dissociation of adsorbed CH3 to adsorbed CH2 and H on Sc/Si-terminated ScSi(010) (unit cell with c < a < b) by r²SCAN+rVV10//rev-vdW-DF2 (remark: not checked against measurements; the program warned about an electronic state) -> ΔE_rxn (species adsorbed separately) 0.65 eV
Ni(CH3)Cl* dissociation into NiCl* and CH3* on the Al/Ni-terminated NiAl(110) surface by rev-vdW-DF2 (remark: this method puts whole depositions too far uphill) -> ΔE_rxn (species adsorbed separately) 0.35 eV
reaction of adsorbed Ta(CH3CH(CH2)CH3)F4 with adsorbed H to give adsorbed TaF4 and CH3CH(CH3)CH3 on Al-terminated Al3Ta(110) by r²SCAN+rVV10//rev-vdW-DF2 (remark: this method puts whole depositions too far uphill) -> ΔE_rxn (species adsorbed separately) -0.62 eV
elementary step SiClCH2CHCH2* + * → SiCH2CHCH2* + Cl* on CoSi2(111) with Si termination by RPBE//rev-vdW-DF2 (remark: not checked against measurements) -> ΔE_rxn (species adsorbed separately) -0.17 eV
clean Mo(110) surface, reaction [C5H14NSi]* + Mo(MeCp)(CO)2(NO) → MeCp* + [C5H14NSi]Mo(CO)2(NO)* (Mo(MeCp)(CO)2(NO) = dicarbonyl(methylcyclopentadienyl)(nitrosyl)molybdenum) at a full inhibitor layer of (dimethylamino)trimethylsilane (bound by SiMe3(NMe2) → SiC5H14N* + ½ H2; 2.0 per nm²), lateral cell area: 1.54 nm² by rev-vdW-DF2//r²SCAN+rVV10 (remark: not checked against measurements) -> E(adsorbed products) − E(separated reactants) 1.13 eV
reaction Ru(cymene)(chd)* → Ru(cyclo[C(C(CH3)2)CHCHC(CH3)CHCH])(chd)* + H* on Ru(0001), chd: 1,3-cyclohexadiene, cymene: p-cymene by rev-vdW-DF2 (remark: this method puts whole depositions too far uphill; a bond is so stretched that an adsorbate may be little more than its pieces) -> ΔE_rxn (species adsorbed separately) -2.29 eV
a-HfO2 (6.7 OH/nm²), reaction O-[C4H12NSi]* + Hf(OtBu)4 → O-Hf(OtBu)3* + [C4H12NSi]OtBu (Hf(OtBu)4 = tetrakis(tert-butoxo)hafnium) at a full inhibitor layer of bis(dimethylamino)dimethylsilane (bound by SiMe2(NMe2)2 + H* → SiC4H12N* + C2H7N; 1.7 per nm²), less one molecule per cell,, lateral cell area: 1.19 nm² by ωB97M-V//r²SCAN+rVV10 (remark: not checked against measurements; one patch of a glass that a learned potential made) -> E(adsorbed products) − E(separated reactants) -0.87 eV, overall energy change of reaction from isolated reactants to isolated products -0.07 eV
W(110) with 0.9 I per nm² on its terrace, etch step *WI2 + *I → WI3(g) (the W is an adatom, and takes I from the terrace), 1.13 nm² cell by rev-vdW-DF2//r²SCAN+rVV10 (remark: not checked against measurements; other bonds change too; the open-shell product is less sure) -> ΔE_r for forming the separated products 7.55 eV, desorption energy (E_des) of the gas-phase product 7.25 eV
reaction MoCp2* → Mo(Cp)* + (Cp)* on Si-terminated tetragonal MoSi2(112) by rev-vdW-DF2 (remark: this method puts whole depositions too far uphill; the surface itself rearranges) -> ΔE_rxn (species adsorbed separately) -1.89 eV
amorphous SiO2 with 4.1 OH per nm², reaction O-H* + MoCl5 → O-MoCl4* + HCl at a full inhibitor layer of (dimethylamino)trimethylsilane (bound by SiMe3(NMe2) + H* → SiC3H9* + C2H7N; 2.8 per nm²), 1.45 nm² cell by HSE06-D3(BJ)//r²SCAN+rVV10 (remark: not checked against measurements; one patch of a glass that a learned potential made; the slab has a lower form) -> E(adsorbed products) − E(separated reactants) 1.32 eV
loss of one F atom from adsorbed CF3C(O)CC(O)O to the Cu(111) surface, leaving CF2C(O)CC(O)O* and F* by rev-vdW-DF2 (remark: not checked against measurements) -> ΔE_rxn (species adsorbed separately) 0.66 eV
TiN(111) surface with a full O monolayer at bulk-continuation N sites, one in three O present as O-H, reaction OH* + H2 → H* + H2O, lateral cell area: 0.93 nm² by rev-vdW-DF2//r²SCAN+rVV10 (remark: not checked against measurements) -> E(adsorbed products) − E(separated reactants) 0.94 eV, overall energy change of reaction from isolated reactants to isolated products 1.53 eV, product desorption energy 0.59 eV
amorphous organosilicate dielectric (SiCOH) with a CH2 bridge fraction of 0.25 (model composition Si32C16O48H32), reaction Si-O + H2 → Si-H + H-O of one molecule with one Si-O bond, for one 1.62 Å Si–O bond selected for low product energy, attacked Si coordinated by 4 O, leaving O by 2 Si, Si–O–Si angle 162° by r²SCAN+rVV10 (remark: this method missed its lab check on reaction energies; the glass is a bond-switching model) -> E(product) − E(empty glass) − E(free molecule) 0.81 eV
the reaction Ir(cyclo[C(CHCH3)CHCHCHCH])* → Ir* + cyclo[C(CHCH3)CHCHCHCH]* on Ir(111) by r²SCAN+rVV10//rev-vdW-DF2 (remark: this method puts whole depositions too far uphill) -> ΔE_rxn (species adsorbed separately) -0.05 eV
amorphous Si3N4 with 4.3 NH2 and 4.3 NH per nm², etch step (*N)3Si(NH2) + HCl(g) → (*N)2SiCl(NH2) + *NH (HCl breaking the Si-N back bond), at the Si that starts bonded to N at 1.72, N at 1.75, N at 1.77 and N at 1.77 Å, whose 1.77 Å bond breaks, 1.16 nm² cell by rev-vdW-DF2//r²SCAN+rVV10 (remark: not checked against measurements; its edge-sharing tetrahedra may be unusually reactive; one patch of a glass that a learned potential made; one site of one small amorphous model; the surface is metastable, as it has a lower form) -> E(product) − E(separated reactants) -0.37 eV
AlH(CH3)2* + CoCl2* -> AlH(CH3)2Cl* + CoCl* on Al/Co-terminated CoAl (110) by r²SCAN+rVV10//rev-vdW-DF2 (remark: this method puts whole depositions too far uphill; the energy of spin polarization is rev-vdW-DF2's; the program warned about an electronic state; the slab's lower magnetic state isn't used) -> ΔE_rxn (species adsorbed separately) 0.14 eV
a-Al2O3 (7.2 OH/nm²), reaction O-[C3H9Si]* + Mo(NMe2)4 → O-Mo(NMe2)3* + [C3H9Si]NMe2 (Mo(NMe2)4 = tetrakis(dimethylamido)molybdenum) at a full inhibitor layer of (dimethylamino)trimethylsilane (bound by SiMe3(NMe2) + H* → SiC3H9* + C2H7N; 2.7 per nm²), less one molecule per cell,, lateral cell area: 1.11 nm² by r²SCAN+rVV10 (remark: not checked against measurements; one patch of a glass that a learned potential made; the separated products may be too high; the slab has a lower form) -> overall energy change of reaction from isolated reactants to isolated products 0.21 eV
the reaction AlH(CH3)2* + ScBr3* → AlH(CH3)2Br* + ScBr2* on Al/Sc-terminated Al3Sc(111) by optB88-vdW//rev-vdW-DF2 (remark: this method puts whole depositions too far uphill) -> ΔE_rxn (species adsorbed separately) 0.80 eV
Cl-terminated Si(001)-(2×1) except at the reaction site, reaction GeCl2(g) → GeCl2* (addition to dangling bonds; the Ge atom bridges the two sites) at the two atoms of one dimer (bare Ge and bare Ge), 2.36 nm² slab cell by HSE06-D3(BJ)//r²SCAN+rVV10 (remark: not checked against measurements) -> energy of the product relative to the separated reactants -1.32 eV
splitting of an adsorbed H2 molecule into 2 H adatoms on Rh(211) by rev-vdW-DF2 (remark: not checked against measurements) -> ΔE_rxn (species adsorbed separately) -0.54 eV
Cu2O(100) with 5.6 bridging OH per nm² (a model of copper's native oxide), reaction O-H* + MoOCl4 → O-MoOCl3* + HCl, 1.43 nm² cell by optB88-vdW//r²SCAN+rVV10 (remark: not checked against measurements) -> E(adsorbed products) − E(separated reactants) -1.75 eV, overall energy change of reaction from isolated reactants to isolated products -1.56 eV, product desorption energy 0.19 eV
the reaction SiHCl* → SiH* + Cl* on Si-terminated C49-TiSi2(021) (axes a < c < b) by r²SCAN+rVV10//rev-vdW-DF2 (remark: not checked against measurements) -> ΔE_rxn (species adsorbed separately) -0.68 eV
otherwise adsorbate-free Si(001)-(2×1), reaction Ge2H5* → GeH2* + GeH3* (decomposition of an adsorbed fragment; the group's GeH3 moves to a surface Si atom that is bonded to its site, and its Ge atom bonds to a surface Si atom that is bonded to its site) at neighbouring atoms of two dimers in one row (Si-Ge2H5 and Si-H), 2.36 nm² slab cell by RPBE//r²SCAN+rVV10 (remark: not checked against measurements) -> ΔE_r to the product at the lowest-energy site found -0.89 eV
reaction AlH(acac)* → AlH* + acac* on Al-terminated θ-CuAl2(001), acac: acetylacetonate by rev-vdW-DF2 (remark: this method puts whole depositions too far uphill; the surface itself rearranges) -> ΔE_rxn (species adsorbed separately) 0.27 eV
bare anatase TiO2(101), etch step *TiCl3 + HCl(g) → *TiCl3-Cl + H (on 1 O) (HCl splitting its H-Cl bond; once the site has reacted with 3 HCl), lateral cell area of 1.16 nm² by RPBE//r²SCAN+rVV10 (remark: not checked against measurements; other bonds change too; the product isn't quite the equation's) -> E(product) − E(separated reactants) 0.02 eV
reaction Mo((CH3)3CN)(N(CH3)2)* → Mo((CH3)3CN)* + N(CH3)2* on Si-terminated Mo5Si3(110) by RPBE//rev-vdW-DF2 (remark: this method puts whole depositions too far uphill; a ligand is bound by another atom than usual) -> ΔE_rxn (species adsorbed separately) -0.32 eV
the reaction RuF5* + Al* → RuF4* + AlF* on Al-terminated RuAl(100) by optB88-vdW//rev-vdW-DF2 (remark: this method puts whole depositions too far uphill) -> ΔE_rxn (species adsorbed separately) -1.91 eV
loss of one Cl atom from adsorbed SiCl2 to the Ni(111) surface, leaving SiCl* and Cl* by rev-vdW-DF2 (remark: not checked against measurements) -> ΔE_rxn (species adsorbed separately) -0.58 eV